DFT results

## HfC (Fm-3m), Zn on Hf's site, rich limits set by the pure elements or spontaneous vacancies, ignoring other compounds
optB86b-vdW on r²SCAN geometries results
remark: not checked against measurements
heat of solution of bulk zinc at the Hf-rich limit: 5.86 eV
heat of solution of bulk zinc at the C-rich limit: 4.44 eV

## TaN (P-6m2), In on Ta's site, rich limits set by the pure elements or spontaneous vacancies, ignoring other compounds
optB86b-vdW on r²SCAN geometries results
remark: not checked against measurements
heat of solution of bulk indium at the Ta-rich limit: 5.23 eV
heat of solution of bulk indium at the N-rich limit: 2.56 eV